PBEsol ΔSCF on HSE06 geometries gives an O atom (bonded to 1 Si at 1.58 Å and 1 Ga at 1.80 Å with an angle of 124°; 3.1 Å from the defect's centre; 1.4 Å into the amorphous SiO2 from the interface at the N face (000-1) of Al0.25Ga0.75N) at an N dangling bond (backed by two Ga and one Al) with O in place of the N (charge 0; 1.1 Å into the Al0.25Ga0.75N from the interface at the N face (000-1) of Al0.25Ga0.75N) in a stack of polar-oriented Al0.25Ga0.75N with SiO2 overlayers (remark: atoms' shifts narrowly missed their lab check; one small model of the interface) a core-level O 1s binding-energy shift (relative to the mean line inside the amorphous SiO2 without the defect) of -0.82 eV, an initial-state part of the O 1s shift (relative to the mean line inside the amorphous SiO2 without the defect) of -0.11 eV and a final-state (screening) part of the O 1s shift (relative to the mean line inside the amorphous SiO2 without the defect) of -0.71 eV.